| Crystal | System | Functional | Remark | Result |
|---|---|---|---|---|
| interstitial molecular H2 in amorphous indium zinc oxide (In:Zn = 1:5) | Fermi energy at the conduction band edge, relative to gaseous H2 | DFT (r2SCAN) | a learned potential made the glass; not checked against measurements | standard deviation over sites beside voids of the formation energy (charge 0, where H2 stays whole) 0.07 eV |
| an interstitial H2 molecule in amorphous InGaZnO4 (cooled at 3 K/ps) | Fermi level at the conduction band minimum, against H2 gas | HSE06 (relaxed in HSE06) | a learned potential made the glass; not checked against measurements | standard deviation over sites beside voids of the formation energy (charge 0, where H2 stays whole) 0.05 eV |
| one added water molecule (whole or as two hydroxyls) in amorphous Ga-Zn oxide (Ga:Zn = 1:5) | Fermi level at the conduction band minimum, against water vapour | HISS | a learned potential made the glass; not checked against measurements, and a related check on crystals missed; without dispersion | standard deviation over sites beside voids of the formation energy (charge 0, as two hydroxyls) 0.36 eV; standard deviation over sites beside voids of the formation energy (charge 0, as a whole molecule) 0.28 eV |
| one added water molecule (whole or as two hydroxyls) in amorphous In-Zn oxide (In:Zn = 1:3) | Fermi level at the conduction band minimum, against water vapour | HISS | a learned potential made the glass; not checked against measurements, and a related check on crystals missed; without dispersion | standard deviation over sites beside voids of the formation energy (charge 0, as two hydroxyls) 0.26 eV |
| one added water molecule (whole or as two hydroxyls) in amorphous In-Ga oxide (In:Ga = 3:1) | Fermi level at the conduction band minimum, against water vapour | HISS | a learned potential made the glass; not checked against measurements, and a related check on crystals missed; without dispersion | standard deviation over sites beside voids of the formation energy (charge 0, as two hydroxyls) 0.38 eV; standard deviation over sites beside voids of the formation energy (charge 0, as a whole molecule) 0.25 eV |
| interstitial H2 in amorphous InGaZnO_x (In:Ga:Zn = 4:2:3) | Fermi energy at the conduction band edge, relative to gaseous H2 | DFT (r2SCAN) | a learned potential made the glass; not checked against measurements | standard deviation over sites beside voids of the formation energy (charge 0, where H2 stays whole) 0.08 eV |
| interstitial H2 in amorphous InGaZnO_x (In:Ga:Zn = 1:3:6) | Fermi energy at the conduction band edge, relative to gaseous H2 | hybrid DFT (HSE06) | a learned potential made the glass; not checked against measurements | standard deviation over sites beside voids of the formation energy (charge 0, where H2 stays whole) 0.11 eV |
| interstitial molecular O2 in amorphous indium zinc oxide (In:Zn = 2:1) | Fermi energy at the conduction band edge, relative to gaseous O2 | DD-PBE0 | a learned potential made the glass; not checked against measurements, and a related check on crystals missed; without dispersion | standard deviation over sites beside voids of the formation energy (charge 0) 0.41 eV; standard deviation over sites beside voids of the formation energy (charge -1) 0.43 eV; standard deviation over sites beside voids of the formation energy (charge -2) 0.47 eV |